Task: estimate the unimolecular rate theory on PBE0-D3(BJ) result for gaseous Ni(PF3)4 (10 Pa in 100 Pa of N2) (remark: the same calculation in ωB97M-V missed its lab check on main-group rates).
Answer: log₁₀ k_uni,tot (s⁻¹), upper bound for one-step decomposition at T = 100 °C -1.0, log₁₀ k_uni,tot (s⁻¹), upper bound for one-step decomposition at T = 200 °C 3.4 and T at which k_uni,max = 0.01 s⁻¹ (upper bound, all one-step unimolecular decomposition channels) 85 °C

Q: What does unimolecular rate theory on r2SCAN-D4//PBE0-D3(BJ) give for gaseous RhH(PF3)4 (N2 bath gas at 100 Pa, reactant at 10 Pa) (remark: the same calculation in ωB97M-V missed its lab check on main-group rates)?
A: The log₁₀ k_uni,tot (s⁻¹), upper bound for one-step decomposition at T = 100 °C is 0.0 and the log₁₀ k_uni,tot (s⁻¹), upper bound for one-step decomposition at T = 200 °C is 4.2.